First-principles data

| formula | space group | system | theory | distance from Sb to O (the 6 nearest O) [Å] | stretching force constant between Sb and O (the 6 nearest O) [eV/Å²] |
|---|---|---|---|---|---|
| rhombohedral GaInZnO4 | #160 | Sb dopant on an In site, ordered cell, defect charge +2 | r2SCAN meta-GGA | 2.02 | 8.8 |